Computed values

At the r2SCAN+rVV10 level, a free-standing (001) film of 6 cation layers cut from polar orthorhombic (Pca21) ZrO2 (polar axis c, 1×2 cell, with 2 × (OH⁻ added on the positive face and H⁺ added on the negative face), doped with 1 La for Zr and 1 F for O per 53 Å² cell, dopants in the outermost cation layer at the polarization's negative face) (remark: not checked against measurements) shows an average effective coordination number of La of 4.8, a mean La bond distance of 2.373 Å, a mean Bader charge qB of lanthanum of 2.20 e, a mean number of cations bound to F of 2, a mean F bond distance of 2.460 Å and a mean Bader charge qB of fluorine of -0.79 e.